Formula & Symmetry & System & Theory & Remark & Result \\
\hline
orthorhombic iridium selenide IrSe$_{2}$ & #62 & holes & r2SCAN + spin-orbit coupling & The undoped crystal's own electrons and holes change the coefficient by 10 μV/K or more up to 10²¹ per cm³ at 300 K, up to 10²¹ at 600 K and up to 10²¹ at 900 K, and the second set's often at heavier doping and lower temperature too. Those values hang on the overlap, and on giving electrons and holes the same relaxation time. r2SCAN can close a real gap & Seebeck coefficient at 300 K (doping 1e+18 per cm³) 17 μV/K \\
monoclinic tantalum nickel selenide Ta$_{2}$NiSe$_{7}$ & #12 & electron carriers & HSE06 + spin-orbit coupling & - & Seebeck coefficient at 300 K (doping 1e+18 per cm³) -6 μV/K; Seebeck coefficient at 300 K (doping 1e+19 per cm³) -6 μV/K; Seebeck coefficient at 300 K (doping 1e+20 per cm³) -7 μV/K \\
hexagonal GeSb$_{2}$Te$_{4}$ & #166 & electron carriers & HSE06 + spin-orbit coupling & - & Seebeck coefficient at 300 K (doping 1e+20 per cm³) -69 μV/K \\
orthorhombic zinc phosphide Zn$_{7}$P$_{10}$ & #43 & electron carriers & HSE06 + spin-orbit coupling & - & Seebeck coefficient at 300 K (doping 1e+21 per cm³) -34 μV/K \\
orthorhombic SbN$_{2}$F$_{5}$ & #71 & holes & HSE06 + spin-orbit coupling & The holes are so heavy that they may hop rather than move in bands, which the calculation assumes & Seebeck coefficient at 300 K (doping 1e+18 per cm³) 825 μV/K; Seebeck coefficient at 300 K (doping 1e+19 per cm³) 626 μV/K; Seebeck coefficient at 300 K (doping 1e+20 per cm³) 428 μV/K; Seebeck coefficient at 300 K (doping 1e+21 per cm³) 227 μV/K \\
C15 Pt$_{2}$Pr & - & electron carriers & HSE & - & Seebeck coefficient at 300 K (doping 1e+18 per cm³) 6 μV/K; Seebeck coefficient at 300 K (doping 1e+19 per cm³) 6 μV/K; Seebeck coefficient at 300 K (doping 1e+20 per cm³) 6 μV/K; Seebeck coefficient at 300 K (doping 1e+21 per cm³) 4 μV/K \\
orthorhombic cesium beryllium fluoride CsBeF$_{3}$ & #62 & holes & HSE06 + spin-orbit coupling & The holes are so heavy that they may hop rather than move in bands, which the calculation assumes & Seebeck coefficient at 300 K (doping 1e+18 per cm³) 776 μV/K; Seebeck coefficient at 300 K (doping 1e+19 per cm³) 577 μV/K; Seebeck coefficient at 300 K (doping 1e+20 per cm³) 379 μV/K; Seebeck coefficient at 300 K (doping 1e+21 per cm³) 182 μV/K \\
monoclinic Ba-Mg-Sn compound BaMg$_{3}$Sn$_{2}$ & #12 & electron carriers & HSE06 + spin-orbit coupling & - & Seebeck coefficient at 300 K (doping 1e+21 per cm³) -9 μV/K \\
monoclinic CuSe$_{2}$Cl & #14 & electron carriers & r2SCAN + spin-orbit coupling & The undoped crystal's own electrons and holes change the coefficient by 10 μV/K or more up to 10¹⁸ per cm³ at 600 K and up to 10¹⁹ at 900 K, and the second set's often at heavier doping and lower temperature too. Those values hang on the gap, and on giving electrons and holes the same relaxation time. r2SCAN usually makes a gap too narrow & Seebeck coefficient at 300 K (doping 1e+21 per cm³) -41 μV/K \\
La3ZnAlS7 & P63 & electrons & r2SCAN + spin-orbit coupling & - & Seebeck coefficient at 300 K (doping 1e+21 per cm³) -40 μV/K \\
orthorhombic Y$_{3}$Ba$_{2}$Si$_{2}$O$_{8}$F$_{5}$ & #32 & electron carriers & r2SCAN + spin-orbit coupling & - & Seebeck coefficient at 300 K (doping 1e+21 per cm³) 5 μV/K \\
hexagonal zirconium nickel arsenide Zr$_{2}$NiAs$_{2}$ & #194 & holes & HSE06 + spin-orbit coupling & - & Seebeck coefficient at 300 K (doping 1e+21 per cm³) -3 μV/K \\
14H-SiC & #156 & electron carriers & HSE06 + spin-orbit coupling & - & Seebeck coefficient at 300 K (doping 1e+18 per cm³) -480 μV/K; Seebeck coefficient at 300 K (doping 1e+19 per cm³) -283 μV/K; Seebeck coefficient at 300 K (doping 1e+20 per cm³) -108 μV/K; Seebeck coefficient at 300 K (doping 1e+21 per cm³) -32 μV/K \\
NbNiB2 & Pnma & holes & r2SCAN + spin-orbit coupling & The undoped crystal's own electrons and holes change the coefficient by 10 μV/K or more up to 10²¹ per cm³ at 300 K, up to 10²¹ at 600 K and up to 10²¹ at 900 K, and the second set's often at heavier doping and lower temperature too. Those values, of which some even have their sign reversed, hang on the overlap, and on giving electrons and holes the same relaxation time. r2SCAN can close a real gap & Seebeck coefficient at 300 K (doping 1e+20 per cm³) -1 μV/K \\
monoclinic barium silver bismuth telluride BaAgBiTe$_{3}$ & #11 & holes & r2SCAN + spin-orbit coupling & The undoped crystal's own electrons and holes change the coefficient by 10 μV/K or more up to 10¹⁸ per cm³ at 300 K, up to 10¹⁹ at 600 K and up to 10²⁰ at 900 K, and the second set's often at heavier doping and lower temperature too. Those values, of which some even have their sign reversed, hang on the gap, and on giving electrons and holes the same relaxation time. r2SCAN usually makes a gap too narrow. HSE06 gives these bands a gap of 0.54 eV & Seebeck coefficient at 300 K (doping 1e+21 per cm³) 6 μV/K \\
rhombohedral bismuth indium sulfide Bi$_{3}$InS$_{6}$ & #160 & holes & r2SCAN + spin-orbit coupling & The undoped crystal's own electrons and holes change the coefficient by 10 μV/K or more up to 10¹⁸ per cm³ at 600 K and up to 10¹⁹ at 900 K, and the second set's often at heavier doping and lower temperature too. Those values, of which some even have their sign reversed, hang on the gap, and on giving electrons and holes the same relaxation time. r2SCAN usually makes a gap too narrow. HSE06 gives these bands a gap of 0.81 eV & Seebeck coefficient at 300 K (doping 1e+20 per cm³) 110 μV/K \\
orthorhombic calcium indium nitride Ca$_{2}$InN & #63 & electron carriers & r2SCAN + spin-orbit coupling & The undoped crystal's own electrons and holes change the coefficient by 10 μV/K or more up to 10²¹ per cm³ at 300 K, up to 10²¹ at 600 K and up to 10²¹ at 900 K, and the second set's often at heavier doping and lower temperature too. Those values, of which some even have their sign reversed, hang on the overlap, and on giving electrons and holes the same relaxation time. r2SCAN can close a real gap. HSE06 gives these bands no gap & Seebeck coefficient at 300 K (doping 1e+21 per cm³) 4 μV/K \\
BiAsSe3 & P21/m & holes & HSE06 + spin-orbit coupling & - & Seebeck coefficient at 300 K (doping 1e+21 per cm³) 37 μV/K \\
cubic TaScPb$_{2}$O$_{6}$ & - & holes & HSE06 + spin-orbit coupling & - & Seebeck coefficient at 300 K (doping 1e+18 per cm³) 504 μV/K; Seebeck coefficient at 300 K (doping 1e+19 per cm³) 308 μV/K; Seebeck coefficient at 300 K (doping 1e+20 per cm³) 132 μV/K; Seebeck coefficient at 300 K (doping 1e+21 per cm³) 40 μV/K \\
orthorhombic calcium aluminum germanide Ca$_{3}$Al$_{2}$Ge$_{2}$ & #71 & electron carriers & HSE06 + spin-orbit coupling & - & Seebeck coefficient at 300 K (doping 1e+18 per cm³) -1 μV/K; Seebeck coefficient at 300 K (doping 1e+19 per cm³) -1 μV/K; Seebeck coefficient at 300 K (doping 1e+21 per cm³) 1 μV/K \\
orthorhombic YBa$_{2}$GeS$_{5}$ & #36 & holes & r2SCAN + spin-orbit coupling & The undoped crystal's own electrons and holes change the coefficient by 10 μV/K or more up to 10²¹ per cm³ at 300 K, up to 10²¹ at 600 K and up to 10²¹ at 900 K, and the second set's often at heavier doping and lower temperature too. Those values, of which some even have their sign reversed, hang on the overlap, and on giving electrons and holes the same relaxation time. r2SCAN can close a real gap & Seebeck coefficient at 300 K (doping 1e+18 per cm³) 0 μV/K; Seebeck coefficient at 300 K (doping 1e+19 per cm³) 0 μV/K; Seebeck coefficient at 300 K (doping 1e+20 per cm³) 0 μV/K; Seebeck coefficient at 300 K (doping 1e+21 per cm³) -2 μV/K \\
Aurivillius-phase W$_{2}$Bi$_{2}$O$_{9}$ & #60 & holes & r2SCAN + spin-orbit coupling & - & Seebeck coefficient at 300 K (doping 1e+18 per cm³) 673 μV/K; Seebeck coefficient at 300 K (doping 1e+19 per cm³) 476 μV/K; Seebeck coefficient at 300 K (doping 1e+20 per cm³) 283 μV/K; Seebeck coefficient at 300 K (doping 1e+21 per cm³) 130 μV/K \\
ZrP2 & Pnma & holes & HSE06 + spin-orbit coupling & - & Seebeck coefficient at 300 K (doping 1e+18 per cm³) -1 μV/K; Seebeck coefficient at 300 K (doping 1e+19 per cm³) -1 μV/K; Seebeck coefficient at 300 K (doping 1e+20 per cm³) -2 μV/K \\
rhombohedral rubidium cadmium arsenide RbCd$_{4}$As$_{3}$ & #166 & holes & r2SCAN + spin-orbit coupling & The undoped crystal's own electrons and holes change the coefficient by 10 μV/K or more up to 10¹⁹ per cm³ at 300 K, up to 10²⁰ at 600 K and up to 10²⁰ at 900 K, and the second set's often at heavier doping and lower temperature too. Those values, of which some even have their sign reversed, hang on the gap, and on giving electrons and holes the same relaxation time. r2SCAN usually makes a gap too narrow & Seebeck coefficient at 300 K (doping 1e+19 per cm³) 25 μV/K \\
Sn2Sb2Te5 & P-3m1 & holes & r2SCAN + spin-orbit coupling & The undoped crystal's own electrons and holes change the coefficient by 10 μV/K or more up to 10¹⁸ per cm³ at 300 K, up to 10¹⁹ at 600 K and up to 10²⁰ at 900 K, and the second set's often at heavier doping and lower temperature too. Those values hang on the gap, and on giving electrons and holes the same relaxation time. r2SCAN usually makes a gap too narrow. HSE06 gives these bands a gap of 0.15 eV & Seebeck coefficient at 300 K (doping 1e+21 per cm³) 36 μV/K \\
orthorhombic calcium platinum germanide CaPtGe$_{2}$ & #71 & electron carriers & r2SCAN + spin-orbit coupling & The undoped crystal's own electrons and holes change the coefficient by 10 μV/K or more up to 10²⁰ per cm³ at 300 K, up to 10²¹ at 600 K and up to 10²¹ at 900 K, and the second set's often at heavier doping and lower temperature too. Those values hang on the overlap, and on giving electrons and holes the same relaxation time. HSE06 gives these bands no gap & Seebeck coefficient at 300 K (doping 1e+20 per cm³) -7 μV/K \\
monoclinic rhodium bromide RhBr$_{3}$ & #12 & holes & HSE06 + spin-orbit coupling & - & Seebeck coefficient at 300 K (doping 1e+18 per cm³) 669 μV/K; Seebeck coefficient at 300 K (doping 1e+19 per cm³) 472 μV/K; Seebeck coefficient at 300 K (doping 1e+20 per cm³) 283 μV/K; Seebeck coefficient at 300 K (doping 1e+21 per cm³) 125 μV/K \\
hexagonal lutetium aluminum carbide LuAl$_{3}$C$_{3}$ & #194 & holes & r2SCAN + spin-orbit coupling & The undoped crystal's own electrons and holes change the coefficient by 10 μV/K or more up to 10¹⁹ per cm³ at 600 K and up to 10²⁰ at 900 K, and the second set's often at heavier doping and lower temperature too. Those values, of which some even have their sign reversed, hang on the gap, and on giving electrons and holes the same relaxation time. r2SCAN usually makes a gap too narrow. HSE06 gives these bands a gap of 0.70 eV & Seebeck coefficient at 300 K (doping 1e+21 per cm³) 38 μV/K \\
monoclinic zinc aluminum sulfide Zn$_{2}$Al$_{2}$S$_{5}$ & #4 & electron carriers & HSE06 + spin-orbit coupling & - & Seebeck coefficient at 300 K (doping 1e+21 per cm³) -52 μV/K \\
trigonal bismuth tin telluride Bi$_{4}$SnTe$_{7}$ & #164 & holes & HSE06 + spin-orbit coupling & - & Seebeck coefficient at 300 K (doping 1e+21 per cm³) -5 μV/K \\
hexagonal gallium sulfide GaS & #187 & holes & r2SCAN + spin-orbit coupling & - & Seebeck coefficient at 300 K (doping 1e+21 per cm³) 30 μV/K \\
CaAgScF6 & P42nm & electrons & r2SCAN + spin-orbit coupling & - & Seebeck coefficient at 300 K (doping 1e+21 per cm³) -20 μV/K \\